WC run on trigonal Nb1 Ta1 Zr1 [P3m1, no. 156] finished: cell volume per atom = 18.9 Å3/atom
mBEEF run on hexagonal Gd1 In3 Pd2 [P6/mmm, no. 191] finished: cell volume per atom = 21.2 Å3/atom
HISS run on V4Co [Fmmm], at 12 GPa finished: cell volume per atom = 11.7 Å3/atom
HSE06 run on hexagonal Au1 C2 Ge1 Mo4 [P-6m2, no. 187], -2.4% uniaxial deformation along [11-20] finished: theoretical bandgap = 0.00 eV
SOGGA run on RbKNaAuF6 [F-43m] finished: cell volume per atom = 16.1 Å3/atom
PBEsol run on Cs2HAuBr6 [I4/mmm], on the lattice of Cs2HAuI6 (remark: doubtful) finished: orientationally averaged effective hole mass (harmonic average) = 2.131 m₀
SOGGA run on orthorhombic Cu1 O1 Sc3 [Cmcm, no. 63], P = 6 GPa finished: electronic density of states near the Fermi level (within about 0.2 eV) = 0.851 states/eV per atom
HISS run on tetragonal Ca1 Cd1 Si2 Zn1 [I-4m2, no. 119] finished: cell volume per atom = 19.9 Å3/atom
r2SCAN run on orthorhombic Co1 Si1 Ti1 [Pnma, no. 62], P = 8 GPa finished: maximum first-shell Si–neighbour separation r_max = 2.588 Å, ΔV/V_0 = -3.711 %
rev-vdW-DF2 run on monoclinic S5 Se1 Ti1 Zr2 [Cm, no. 8], (001) biaxial strain, ε_∥ = -2.25%, ε_⊥ = 0 finished: median optical transition energy E_med = 2.230 eV, strain energy per atom = 7.906 meV atom⁻¹, average in-plane stress (σ_xx + σ_yy)/2 (tensile > 0) = -2.561 GPa
MACE-MPA-0 (machine-learned potential) run on trigonal Ag1 Cl6 Rb1 Ru1 [P312, no. 149] finished: lowest ω_opt(Γ) (< 0 if imaginary) = 34.98 cm-1
PET-OMat-S+D3(BJ) (machine-learned potential) run on tetragonal Cs2 O4 U1 [I4/mmm, no. 139], +1.5% (001) biaxial strain finished: strain energy per atom = 4.016 meV atom⁻¹, average in-plane stress (σ_xx + σ_yy)/2 (tensile > 0) = 2.015 GPa
r²SCAN+D3(BJ) run on monoclinic Cd2 Se3 Te1 Zn2 [C2, no. 5], +0.5% (001) biaxial strain finished: theoretical bandgap = 1.21 eV
optPBE-vdW run on monoclinic Mo1 Te2 [P21/m, no. 11], strained +2.25% in shear between [001] and [010] finished: electronic density of states near the Fermi level (within about 0.4 eV) = 0.364 states/eV per atom
PBEsol run on trigonal Br1 Cl2 K3 [P-3m1, no. 164] finished: ΔE_f = -1.94 eV per atom
SCAN run on monoclinic As1 Li1 S1 Se1 [Cm, no. 8] (remark: doubtful) finished: orientationally averaged effective hole mass (harmonic average) = 0.322 m₀
PBEsol run on orthorhombic C1 Ge1 Sn1 [Imma, no. 74] (remark: doubtful: the cells may differ in a second way, such as a distortion that only some of them made, so their differences needn't come from the stated change) finished: electronic density of states near the Fermi level (within about 0.4 eV) = 0.272 states/eV per atom
HSE06 run on tetragonal Hf2 O6 Rb1 Sc1 [P4/mmm, no. 123], constrained to the RbAlHf2O6 lattice finished: theoretical minimum vertical band gap = 3.208 eV
r²SCAN+SOC run on Sn2HgBi2 [I4/mmm] (remark: doubtful: it includes the strain energy of another functional's geometry) finished: ΔE_f = 0.18 eV per atom
PET-OMat-S (machine-learned potential) run on tetragonal Hf2 Mg2 Zr1 [I4/mmm, no. 139] finished: polycrystalline shear modulus in the Voigt-Reuss-Hill approximation = 34.00 GPa, E_Hill = 87.10 GPa, elastic tensor component C11 = 126.1 GPa, elastic tensor component C12 = 22.04 GPa, elastic tensor component C13 = 56.75 GPa, elastic tensor component C33 = 76.64 GPa
PBE0-1/3 run on RbBe4As3 [P4/mmm] finished: theoretical minimum vertical band gap = 2.525 eV
LDA run on cubic TiH2, +1% uniaxial deformation along [110] (remark: doubtful: the cells may differ in a second way, such as a distortion that only some of them made, so their differences needn't come from the stated change; without LO-TO splitting) finished: highest-frequency Γ mode without LO–TO splitting = 1401 cm-1
HSE06 run on orthorhombic Mo1 V11 [Immm, no. 71], +1.5% [010] uniaxial strain, lateral dimensions fixed finished: electronic density of states near the Fermi level (within about 0.4 eV) = 1.199 states/eV per atom
r2SCAN run on rhombohedral C1 Li1 N1 O1 [R3m, no. 160] finished: cell volume per atom = 10.8 Å3/atom